DFT results

DD-r2SCAN run on 3C-SiC (F-43m), O on C's site next to a vacancy of Si, in its lowest form at each charge (remark: the spin is unsure; not checked against measurements) finished: (0/-1) thermodynamic transition level above the valence band edge = 2.34 eV, pressure coefficient of the (0/-1) charge transition level with respect to the valence band edge = 4 meV/GPa, ∂(E_CBM − ε(0/-1))/∂P = -6 meV/GPa